compound & space group & case & method & electronic density of states near the Fermi level (within about 0.4 eV) [states/eV per atom] \\
\hline
copper germanium telluride & Cc & neutral vacant Te site (site 3 of 3), 36-atom cell & r2SCAN & 0.184 \\